First-principles data

Calculations on gaseous CdCl2 (name: cadmium dichloride) with ωB97X-D3(BJ) yield a zero-point energy E$_{ZP}$ of 0.059 eV.
With r²SCAN with semicore states, we obtain for a Ga atom (bonded to 5 O at 1.83 to 2.06 Å) in amorphous-phase InGaZnO$_{4}$ (no defects, quench #3) (remark: such values missed their lab check; a learned potential made the glass) a ⁷¹Ga C_Q of -23.3 MHz.
With B2GP-PLYP-D3(BJ)//ωB97X-D3(BJ), we obtain for the gas-phase dissociative electron attachment e⁻ + SnHBr2 → SnBr2⁻ + H (remark: not checked against measurements) a reaction threshold energy from thermochemistry at 0 K of -0.73 eV.
With HSE06 (relaxed in HSE06), we obtain for nitrogen substituting for oxygen in amorphous indium gallium zinc oxide (In:Ga:Zn = 1:2:1) (fourfold O site in the pristine host, with Zn at 1.99 Å, In at 2.16 and 2.23 Å, and Ga at 2.18 Å) (remark: a learned potential made the glass; not checked against measurements, and a related check on crystals missed; one site in one model) a correlation energy U including structural relaxation of 1.43 eV.
Calculations on a 2-atom Al cluster on bare monoclinic HfO2(-111) (lowest form found, unreacted with the surface) with rev-vdW-DF2 (remark: the same calculation in r2SCAN+rVV10 missed its lab check; rests on an intact structure that is metastable against reacting with the surface) yield a binding energy per atom relative to isolated adatoms (positive = bound) of 0.08 eV and a ΔE for detaching one adatom to infinite separation on the surface of 0.17 eV.
With scalar-relativistic r²SCAN, we obtain for an isolated pair of neutral Cr and Hf atoms (lowest electronic state found, classical scattering by the repulsive part of the potential, Cr striking Hf at rest, by laboratory energy) (remark: not checked against measurements) a S$_{n}$(E = 129 eV) of 172 eV Å², a S$_{n}$(E = 387 eV) of 341 eV Å², a S$_{n}$(E = 1291 eV) of 666 eV Å² and a S$_{n}$(E = 3874 eV) of 1090 eV Å².
Calculations on N_O in amorphous In-Zn oxide (In:Zn = 1:1) with HISS (remark: a learned potential made the glass; not checked against measurements, and a related check on crystals missed) yield a transition energy E(+1/-1), standard deviation over sites of 0.31 eV and a site-to-site standard deviation of the charge transition level ε(+1/-1) relative to the VBM of 0.35 eV.
Calculations on the Mo$_\text{Al}$ defect in w-AlN (defect conc. 1E20/cm3, q = +1, 2 unpaired e⁻, excl. free-carrier scattering) with PBEsol (partly with r²SCAN force constants) + T-matrix and Boltzmann transport (remark: the same calculation in r2SCAN missed its lab check on dopants that give free carriers; the defect's scattering is probably a little low; leaves out scattering by the defect's spin or reorientation) yield an in-plane (⊥ c) lattice thermal conductivity at room temperature of 122 W m-1 K-1 and a lattice thermal conductivity along the c axis at room temperature of 119 W m-1 K-1.
Calculations on Ga$_{0.75}$Sc$_{0.25}$N in the zinc blende structure with compensating vacancy concentrations of 2.08% on the cation sublattice and 2.08% on the nitrogen sublattice (σ = 0, single SQS configuration, Ga$_{35}$Sc$_{12}$N$_{47}$) with HSE06 on r²SCAN+rVV10 geometries (remark: this method missed its lab check) yield a calculated VBM–CBM gap (counting any defect levels) of 1.75 eV.
With ωB97M-V/C-PCM//B3LYP-D4, we obtain for the SiH(GeH$_{3}$)F-H + H$_{2}$O$_{2}$ reaction (aqueous Si-H oxidation, cluster model of SiGe) (multistep oxidation in 1 M etchant with 3 extra explicit solvent waters) (remark: this method missed its lab check) an effective activation Gibbs energy at 25 °C (maximum rise above the lowest preceding minimum, reactants included) of 105.7 kJ/mol and a base-10 logarithm of the per-bond Eyring rate in s⁻¹ at 25 °C and an etchant concentration of 1 mol L⁻¹ of -5.7.
With r²SCAN on PBEsol geometries, we obtain for randomly placed Si atoms on Ta sites in Ta2N [P-3m1] (12.1 per 100 lattice sites, or 18% of the Ta sites) (remark: the lattice partly rebuilt itself on relaxing; a cell changed shape, which a film might not allow) a N(E$_{F}$) of 0.37 states/(eV atom).
Calculations on a single Co adatom on one layer of pseudomorphic Ir on Ru(0001) with PBEsol (remark: not checked against measurements; the added element's arrangement is assumed) yield an activation energy for adatom hopping along the easiest direction of 0.300 eV.
With ωB97M-V/SMD//B3LYP-D4, we obtain for the combined attack of HF and H$_{3}$O⁺ on a Si(OSiH$_{3}$)(OH)F-OSiH$_{3}$ cluster representing SiO$_{2}$ with Si–O bond rupture in aqueous medium (extra explicit H2O: 3, etchant: 1 mol/L, preassociated, mechanism: associative) (remark: this method missed its lab check) an effective activation Gibbs energy at 25 °C (maximum rise above the lowest preceding minimum, reactants included) of 52.8 kJ/mol and a per-bond log10 TST rate (rate in s⁻¹) for 1 M preassociated etchant at T = 25 °C of 3.5.
With r²SCAN ΔSCF, we obtain for an O atom (neighbours Zn at 1.89 Å (which has 4 O), Zn at 1.93 Å (4 O), Zn at 1.95 Å (4 O), Zn at 1.96 Å (4 O)) in indium zinc oxide (amorphous, 1 In per 3 Zn) (no defects, quench #4) (remark: not checked against measurements; a learned potential made the glass) a ΔE$_{B}$(O 1s) with respect to the pristine-film O average of -0.01 eV.
Calculations on the reaction Ti(N(CH3)2)2Cl* + Al(CH3)3Cl* → Ti(N(CH3)2)2(CH3)Cl* + Al(CH3)2Cl* on Al-terminated γ-TiAl(110) with RPBE//rev-vdW-DF2 (remark: this method puts whole depositions too far uphill) yield a reaction energy with each species adsorbed separately of 0.04 eV.
With HSE06, we obtain for the V$_\text{Si}$–H$_\text{i}$ pair in diamond cubic Si (charge 0, spin 1/2, about Cs symmetry, nucleus: Si with 4 Si at 2.36 Å, 5.9 Å from the atom with the most spin, mean of 2 alike) (remark: the isotropic part lacks core polarization) a ²⁹Si Fermi contact term of -12.0 MHz and a ²⁹Si anisotropic HFCC A$_{aniso}$ (A∥ = A$_{iso}$ + 2A_aniso) of -1.99 MHz.
Calculations on the reaction O-H* + Mo(C6H6)2 → O-Mo(C6H6)(C6H6·H)* on beta-Si$_{3}$N$_{4}$ (0001) with 6.0 OH and 6.0 NH groups per nm² (simulation cell cross-section 1.50 nm²) with optB88-vdW//r²SCAN+rVV10 (remark: r2SCAN+rVV10 missed its lab check on barriers; a lower path may exist; a structure isn't fully relaxed; the slab has a lower form) yield a saddle-point energy relative to the isolated reactants of 0.61 eV.
With r²SCAN + T-matrix, we obtain for the Cd$_\text{Al}$ defect in sapphire (Al$_{2}$O$_{3}$) (charge state -1) (remark: not checked against measurements; the defect's scattering is probably a little low; a weak resonance can come from the cell's size) a phonon-scattering resonance frequency f$_{res}$ of 3.4 THz.
With transition-state theory on HSE06-D3(BJ)//r²SCAN+rVV10, we obtain for the reaction O-H* + Si2Cl6 → O-Si(SiCl3)Cl2* + HCl at a full inhibitor layer of (dimethylamino)trimethylsilane (bound by SiMe3(NMe2) + H* → SiC3H9* + C2H7N; 2.8 per nm²), less one molecule per cell, on a-SiO$_{2}$ slab with 4.1 surface OH per nm² (1.45 nm² slab cell, gas phase at 10 Pa) (remark: not checked against measurements; one patch of a glass that a learned potential made; the slab has a lower form; with estimated vibrations) a log10(r$_{net}$ / s⁻¹) per site at 250 °C, competing reactions neglected of -7.6, a log10(r$_{net}$ / s⁻¹) per site at 400 °C, competing reactions neglected of -6.3 and a log10(r$_{net}$ / s⁻¹) per site at 550 °C, competing reactions neglected of -5.3.
With r2SCAN, we obtain for Au migration by the vacancy mechanism in TiSi2 [Fddd] (on Si's site, paired with a vacancy of Si, axes a < b < c) a Bader charge of Au in the lowest-energy configuration of -1.25 e, a m_Au, lowest-energy state of 0.0 μ_B, a relaxation volume in the lowest-energy state of 5.1 Å³, a closest Au-Si contact in the lowest-energy structure of 2.56 Å and a closest Au-Ti contact in the lowest-energy structure of 2.59 Å.
Calculations on a BaTiO$_{3}$(001) thin-film capacitor (polar tetragonal P4mm phase) with Co-terminated CoAl(001) electrodes at zero bias (short circuit) (17 cation planes thick, ending in TiO2, CsCl-type CoAl strained to fit the film, abrupt single-domain model, at the interface that the polarization points toward) with r²SCAN+rVV10 (remark: not checked against measurements) yield an interfacial O–Co contact density (O in the film, Co in the electrode) of 12.7 per nm², a length of the shortest contact between oxygen in the film and cobalt in the electrode of 1.88 Å, a ⟨d⟩ of O(film)–Co(electrode) contacts of 1.88 Å, an interfacial Ti–Co contact density (Ti in the film, Co in the electrode) of 25.4 per nm², a length of the shortest contact between titanium in the film and cobalt in the electrode of 2.66 Å and a ⟨d⟩ of Ti(film)–Co(electrode) contacts of 2.66 Å.
Calculations on B on C's site in C [Fd-3m] (neutral, 1 unpaired electron, 1e20 defects/cm³) with PBEsol (partly with r²SCAN force constants) + T-matrix and Boltzmann transport (remark: the same calculation in r2SCAN missed its lab check; leaves out scattering by the defect's spin or reorientation; the change in the bonds probably reaches beyond the atoms calculated; rough, as its electronic state depends on the k-points; the force constants are rough; sensitive to a small gap between the defect's levels) yield a mode-averaged phonon-defect scattering rate at 4 THz with only the interatomic force constants (IFCs) perturbed of 0.23 ns⁻¹, a mode-averaged phonon-defect scattering rate at 6 THz with only the interatomic force constants (IFCs) perturbed of 1.0 ns⁻¹, a mode-averaged phonon-defect scattering rate at 8 THz with only the interatomic force constants (IFCs) perturbed of 3.0 ns⁻¹, a mode-averaged phonon-defect scattering rate at 12 THz with only the interatomic force constants (IFCs) perturbed of 15 ns⁻¹, a mode-averaged phonon-defect scattering rate at 16 THz with only the interatomic force constants (IFCs) perturbed of 76 ns⁻¹ and a mode-averaged phonon-defect scattering rate at 24 THz with only the interatomic force constants (IFCs) perturbed of 48 ns⁻¹.
Calculations on layered hexagonal (held flat) GaN with Sc on 33.3% of the cation sites (clamped to the wurtzite phase's (0001) plane at +1% biaxial strain, one quasi-random Ga32Sc16N48 cell) with HSE06 on r²SCAN+rVV10 geometries (remark: not checked against measurements) yield an E$_{VBM}$ − E$_{VBM}$(wurtzite film), aligned at the anions of 0.77 eV and an energy of the lowest unoccupied state measured from the wurtzite film's, with the anions as the common reference of 0.33 eV.
Calculations on the gas-phase bond fission of MoO$_{2}$Br yielding MoO$_{2}$ + Br with B2GP-PLYP-D3(BJ)//ωB97X-D3(BJ) (remark: not checked against measurements) yield a bond dissociation energy at 0 K of 4.06 eV.